the gas-phase dissociation CoCp(N2) → Co(N2) + Cp was studied in B2GP-PLYP-D3(BJ)//ωB97X-D3(BJ) (remark: not checked against measurements; a ground state's spin is unsure), where its bond strength (BDE, 0 K) equals 3.91 eV.

the gas-phase dissociation TiCpBr → TiCp + Br was studied in PBE0-D3(BJ)//ωB97X-D3(BJ) (remark: not checked against measurements; a ground state's spin is unsure), where its bond strength (BDE, 0 K) equals 4.84 eV.

the gas-phase dissociation ZnEt(NCO) → Zn(NCO) + C2H5 was studied in ωB97M-V//ωB97X-D3(BJ) (remark: not checked against measurements), where its bond strength (BDE, 0 K) equals 3.08 eV.

the reaction Fe(CO)(NO)(g) → Fe(NO)(g) + CO(g) was studied in PBE0-D3(BJ)//ωB97X-D3(BJ) (remark: not checked against measurements; a ground state's spin is unsure), where its bond strength (BDE, 0 K) equals 1.52 eV.

Within r2SCAN-D4//ωB97X-D3(BJ), the gas-phase dissociation ZnH(vinyl) → ZnH + C2H3 (remark: not checked against measurements) is found to have a bond strength (BDE, 0 K) of 3.21 eV.

the dissociation of PdCl2 into PdCl and Cl in the gas phase was studied in PBE0-D3(BJ)//ωB97X-D3(BJ) (remark: not checked against measurements), where its bond strength (BDE, 0 K) equals 2.37 eV.

the gas-phase dissociation TaCl4(NHMe) → TaCl3(NHMe) + Cl was studied in PBE0-D3(BJ)//ωB97X-D3(BJ) (remark: not checked against measurements), where its bond strength (BDE, 0 K) equals 3.84 eV.

the gas-phase dissociation HfCpMe → HfMe + Cp was studied in CCSD(T)//ωB97X-D3(BJ) (remark: not checked against measurements), where its bond strength (BDE, 0 K) equals 4.35 eV.

Within B2GP-PLYP-D3(BJ)//ωB97X-D3(BJ), the dissociation of GeFCl2 into GeFCl and Cl in the gas phase (remark: not checked against measurements) is found to have a bond strength (BDE, 0 K) of 1.77 eV.

Within PBE0-D3(BJ)//ωB97X-D3(BJ), the gas-phase dissociation GaH3(NMe3) → GaH3 + NMe3 (remark: not checked against measurements) is found to have a bond strength (BDE, 0 K) of 1.05 eV.

the gas-phase dissociation Mo(PhEt)(CO) → Mo(CO) + PhEt (PhEt: ethylbenzene) was studied in B2GP-PLYP-D3(BJ)//ωB97X-D3(BJ) (remark: not checked against measurements), where its bond strength (BDE, 0 K) equals 3.39 eV.

the gas-phase dissociation n-C3F7 → C2F5 + CF2 (parent molecule: heptafluoropropyl radical) was studied in r2SCAN-D4//ωB97X-D3(BJ) (remark: not checked against measurements), where its bond strength (BDE, 0 K) equals 2.42 eV.

the gas-phase dissociation Et2S2 → CH3CH2SSCH2CH2 + H (parent molecule: diethyl disulfide) was studied in PBE0-D3(BJ)//ωB97X-D3(BJ) (remark: not checked against measurements), where its bond strength (BDE, 0 K) equals 4.10 eV.

the gas-phase dissociation BF3(thf) → BF2(thf) + F (thf: tetrahydrofuran) was studied in ωB97M-V//ωB97X-D3(BJ) (remark: not checked against measurements), where its bond strength (BDE, 0 K) equals 7.53 eV.

the gas-phase dissociation GeMe(vinyl) → Ge(vinyl) + CH3 was studied in ωB97M-V//ωB97X-D3(BJ) (remark: not checked against measurements), where its bond strength (BDE, 0 K) equals 2.78 eV.

Within CCSD(T)//ωB97X-D3(BJ), the reaction Zr(SH)2(g) → Zr(SH)(g) + SH(g) (remark: not checked against measurements; a ground state's spin is unsure) is found to have a bond strength (BDE, 0 K) of 4.20 eV.

the dissociation of IrFCl into IrCl and F in the gas phase was studied in B2GP-PLYP-D3(BJ)//ωB97X-D3(BJ) (remark: not checked against measurements), where its bond strength (BDE, 0 K) equals 4.59 eV.

Within B2GP-PLYP-D3(BJ)//ωB97X-D3(BJ), the dissociation of SbOF2 into SbOF and F in the gas phase (remark: not checked against measurements) is found to have a bond strength (BDE, 0 K) of 2.80 eV.

the gas-phase dissociation P(NMe2)3 → P(NMe2)2 + NMe2 was studied in ωB97M-V//ωB97X-D3(BJ) (remark: not checked against measurements), where its bond strength (BDE, 0 K) equals 2.97 eV.

Within B2GP-PLYP-D3(BJ)//ωB97X-D3(BJ), the gas-phase dissociation Ru(EtCp)Et(CO) → Ru(EtCp)Et + CO (remark: not checked against measurements) is found to have a bond strength (BDE, 0 K) of 2.45 eV.

the gas-phase dissociation BF3(thf) → BF3 + THF (thf: tetrahydrofuran) was studied in ωB97M-V//ωB97X-D3(BJ) (remark: not checked against measurements), where its bond strength (BDE, 0 K) equals 0.73 eV.

the gas-phase dissociation Si(iBu)Cl3 → Si(iBu)Cl2 + Cl was studied in PBE0-D3(BJ)//ωB97X-D3(BJ) (remark: not checked against measurements), where its bond strength (BDE, 0 K) equals 4.65 eV.

the gas-phase dissociation GaEtCl2 → GaCl2 + C2H5 was studied in B2GP-PLYP-D3(BJ)//ωB97X-D3(BJ) (remark: not checked against measurements), where its bond strength (BDE, 0 K) equals 3.01 eV.

the gas-phase dissociation Zr(iPr)(OMe)3 → Zr(OMe)3 + iPr was studied in B2GP-PLYP-D3(BJ)//ωB97X-D3(BJ) (remark: not checked against measurements), where its bond strength (BDE, 0 K) equals 2.68 eV.

the gas-phase dissociation AsH(NHMe)2 → As(NHMe)2 + H was studied in PBE0-D3(BJ)//ωB97X-D3(BJ) (remark: not checked against measurements), where its bond strength (BDE, 0 K) equals 2.82 eV.

Within CCSD(T)//ωB97X-D3(BJ), the gas-phase dissociation SiHMeCl → SiHCl + CH3 (remark: not checked against measurements) is found to have a bond strength (BDE, 0 K) of 2.41 eV.

the reaction BCl(OH)(g) → BCl(g) + OH(g) was studied in B2GP-PLYP-D3(BJ)//ωB97X-D3(BJ) (remark: not checked against measurements), where its bond strength (BDE, 0 K) equals 4.70 eV.

Within r2SCAN-D4//ωB97X-D3(BJ), the dissociation of MoO2ClI into MoO2Cl and I in the gas phase (remark: not checked against measurements) is found to have a bond strength (BDE, 0 K) of 3.02 eV.

the dissociation of POBr3 into POBr2 and Br in the gas phase was studied in r2SCAN-D4//ωB97X-D3(BJ) (remark: not checked against measurements), where its bond strength (BDE, 0 K) equals 2.74 eV.

the reaction Ni(CO)2(PH3)(g) → Ni(CO)2(g) + PH3(g) was studied in B2GP-PLYP-D3(BJ)//ωB97X-D3(BJ) (remark: not checked against measurements), where its bond strength (BDE, 0 K) equals 1.47 eV.

Within CCSD(T)//ωB97X-D3(BJ), the dissociation of GaH2(NH3) into GaH(NH3) and H in the gas phase (remark: not checked against measurements) is found to have a bond strength (BDE, 0 K) of 1.98 eV.

the gas-phase dissociation OsMe2 → OsMe + CH3 was studied in r2SCAN-D4//ωB97X-D3(BJ) (remark: not checked against measurements), where its bond strength (BDE, 0 K) equals 2.71 eV.